Calculated properties

Crystal & Case & Theory & Remark & Result \\
\hline
the reaction NiCp2(g) + 25/2 O2(g) → Ni(s) + 10 CO2(g) + 5 H2O(g) & - & CCSD(T) with measured sublimation enthalpies & - & Δ$_r$H(298 K) -55.95 eV \\
non-crystalline Ga-Zn oxide of metal composition Ga:Zn = 1:1 & O atom (bonded to 1 Ga and 3 Zn; 3.42 Å from the defect) at interstitial H (charge -1; as H on metal; nearest metals Ga at 1.6 Å, Zn at 2.2 Å, Ga at 2.5 Å, Zn at 2.9 Å and Zn at 3.0 Å) & LAK on r2SCAN geometries & such values missed their lab check; a learned potential made the glass; usually not the lowest form at this charge & oxygen-17 quadrupolar coupling C_Q -3.72 MHz \\
amorphous InGaZnO$_4$ slab bearing 6.9 OH per square nanometer of surface & band of the skeletal bend at Si bonded to two C, N and O (mixed with the skeletal bend at N bonded to two C and Si; In-O stretch of OH bonded to Ga and In; one mode per cell) at the reacting site before the step O-H* + O-SiMe2(NMe2)* → (O)2SiMe2* + HNMe2 (earlier: SiMe2(NMe2)2 binds at O-H and loses NMe2 as HNMe2), 1.2 nm² surface cell & r2SCAN+rVV10 & such values missed their lab check in r2SCAN+rVV10; one small patch, and a learned potential made the glass; less sure, as it couples to atoms that were held & harmonic vibrational frequency 366 cm-1; harmonic wavenumber with deuterium substituted for hydrogen 326 cm-1 \\
a free-standing (101) film of 6 cation layers cut from tetragonal (P42/nmc) ZrO2 & indexed on a 3.6 × 3.6 × 5.2 Å cell, 1×2 cell, bare, doped with 1 Si for Zr per 91 Å² cell, dopants in the second cation layer & r2SCAN+rVV10 & not checked against measurements & dopant-induced mean bond-vector change of cation layer 1 (layers counted from the face near the dopants) 0.25 Å; dopant-induced mean bond-vector change of cation layer 2 (layers counted from the face near the dopants) 0.20 Å; dopant-induced mean bond-vector change of cation layer 3 (layers counted from the face near the dopants) 0.11 Å; dopant-induced mean bond-vector change of cation layer 4 (layers counted from the face near the dopants) 0.04 Å; dopant-induced mean bond-vector change of cation layer 5 (layers counted from the face near the dopants) 0.03 Å; dopant-induced mean bond-vector change of cation layer 6 (layers counted from the face near the dopants) 0.04 Å \\